HSEsol, of the electrons alone, at long wavelengths gives Rb2SnO3 (rubidium stannate) [Cmcm] a linear birefringence of 0.075 and a refractive index n of 1.722. HSE06, of the electrons alone, at long wavelengths gives Li2CaGeO4 (lithium calcium germanate) [I-42m] a linear birefringence of 0.009 and a refractive index n of 1.731.